DFT results

At the r2SCAN+rVV10 level, CsTbO2 in P63/mmc shows a mean atomic volume of 18.4 A^3/atom.

According to HSE06, WAs2 in C2/m (non-spin-polarized) has a mean atomic volume of 16.7 A^3/atom.

According to PBE0, AcZrNbO6 in P312 has a mean atomic volume of 15.0 A^3/atom.

At the r2SCAN+U level, Li15Cu9Ti8Ge4O36 in P-1 shows a mean atomic volume of 9.8 A^3/atom.

According to r2SCAN+rVV10, LiMg2Bi2 in C2/m has a mean atomic volume of 27.0 A^3/atom.

At the r2SCAN+U level, SrCu3Ge4O12 in Im-3 shows a mean atomic volume of 9.6 A^3/atom.

At the r2SCAN level, YNbN2 in P63/mmc shows a mean atomic volume of 12.2 A^3/atom.

At the r2SCAN+rVV10 level, rock-salt CaPo shows a mean atomic volume of 34.4 A^3/atom.